Relaxed structures from a DFT study of the reaction Ru(CH3)Cp(CO)2* → Ru(CH3)(CO)2* + (Cp)* on Ru(0001) precovered with 6.3 CH3 per nm²

They can include metastable forms and reference structures, such as a clean host or a free molecule. Learned potentials proposed many of the starting structures, and made any amorphous part.

A slab (C10H30Ru100), relaxed in rev-vdW-DF2 with the first 50 atoms held:
140
Lattice="13.5531 0 0 -6.7765 11.7373 0 0 0 25" pbc="T T F"
Ru 0 1.565 6
Ru 2.711 1.565 6
Ru 5.421 1.565 6
Ru 8.132 1.565 6
Ru 10.842 1.565 6
Ru -1.355 3.912 6
Ru 1.355 3.912 6
Ru 4.066 3.912 6
Ru 6.777 3.912 6
Ru 9.487 3.912 6
Ru -2.711 6.26 6
Ru 0 6.26 6
Ru 2.711 6.26 6
Ru 5.421 6.26 6
Ru 8.132 6.26 6
Ru -4.066 8.607 6
Ru -1.355 8.607 6
Ru 1.355 8.607 6
Ru 4.066 8.607 6
Ru 6.776 8.607 6
Ru -5.421 10.955 6
Ru -2.711 10.955 6
Ru 0 10.955 6
Ru 2.711 10.955 6
Ru 5.421 10.955 6
Ru 1.355 0.782 8.138
Ru 4.066 0.782 8.138
Ru 6.777 0.782 8.138
Ru 9.487 0.782 8.138
Ru 12.198 0.782 8.138
Ru 0 3.13 8.138
Ru 2.711 3.13 8.138
Ru 5.421 3.13 8.138
Ru 8.132 3.13 8.138
Ru 10.843 3.13 8.138
Ru -1.355 5.477 8.138
Ru 1.355 5.477 8.138
Ru 4.066 5.477 8.138
Ru 6.777 5.477 8.138
Ru 9.487 5.477 8.138
Ru -2.711 7.825 8.138
Ru 0 7.825 8.138
Ru 2.711 7.825 8.138
Ru 5.421 7.825 8.138
Ru 8.132 7.825 8.138
Ru -4.066 10.172 8.138
Ru -1.355 10.172 8.138
Ru 1.355 10.172 8.138
Ru 4.066 10.172 8.138
Ru 6.777 10.172 8.138
Ru -0.011 1.546 10.271
Ru 2.715 1.557 10.266
Ru 5.431 1.562 10.257
Ru 8.123 1.553 10.253
Ru 10.834 1.571 10.282
Ru -1.375 3.912 10.273
Ru 1.371 3.927 10.266
Ru 4.082 3.915 10.265
Ru 6.764 3.889 10.27
Ru 9.487 3.909 10.257
Ru 0.015 6.242 10.257
Ru -2.699 6.266 10.277
Ru 2.716 6.265 10.263
Ru 5.413 6.27 10.27
Ru 8.14 6.272 10.272
Ru -4.051 8.612 10.266
Ru -1.366 8.603 10.255
Ru 1.366 8.6 10.271
Ru 4.067 8.612 10.275
Ru 6.773 8.607 10.286
Ru -5.414 10.938 10.266
Ru -2.721 10.952 10.271
Ru 0.001 10.989 10.29
Ru 2.716 10.953 10.266
Ru 5.42 10.95 10.292
Ru 1.348 0.791 12.32
Ru 4.118 0.796 12.333
Ru 9.43 0.762 12.335
Ru 0.04 3.103 12.283
Ru 2.669 3.099 12.322
Ru 8.129 3.174 12.331
Ru 9.478 5.43 12.316
Ru -1.314 5.484 12.348
Ru 6.83 5.504 12.321
Ru 2.743 7.826 12.328
Ru 5.41 7.842 12.34
Ru -0.002 7.855 12.306
Ru 8.116 7.863 12.319
Ru -1.343 10.13 12.319
Ru 1.345 10.11 12.336
Ru 4.075 10.135 12.339
Ru 6.758 10.155 12.333
Ru 12.138 0.781 12.371
Ru 10.877 3.073 12.371
Ru 5.372 3.21 12.375
Ru 1.302 5.504 12.381
Ru 4.067 5.459 12.367
Ru -2.742 7.787 12.386
Ru -4.084 10.194 12.399
Ru 6.766 0.789 12.593
C 1.377 2.289 14.059
C 8.202 4.738 14.066
C 0.001 9.279 14.056
H 9.288 0.605 14.249
H 4.215 0.877 14.245
C 4.761 4.205 14.245
C 5.373 0.843 14.28
C 8.151 0.794 14.283
C 11.459 2.259 14.284
H 4.207 5.208 14.347
H -0.892 5.384 14.348
C 0.242 5.508 14.273
H 1.352 1.238 14.447
H 11.959 1.238 14.396
H -0.893 9.827 14.444
H 0.483 2.771 14.497
H 2.255 2.776 14.54
H 8.099 3.729 14.527
H 9.123 5.183 14.51
H 7.357 5.36 14.457
C -3.012 7.46 14.497
H -0.05 8.275 14.53
H 0.906 9.769 14.491
C -4.255 10.373 14.535
H -1.432 2.956 14.818
H 4.108 3.504 14.785
H 5.667 4.369 14.845
H 0.455 6.431 14.829
H -2.681 6.472 14.847
H -4.057 7.604 14.819
H 5.614 1.744 14.86
H 8.044 1.729 14.854
H 10.525 2.158 14.856
H 0.627 4.662 14.859
H -5.034 9.686 14.903
H -4.493 11.379 14.902
H -1.223 11.697 14.91
H 1.059 11.702 14.933
H -2.4 8.224 14.999
H -3.29 10.076 14.969
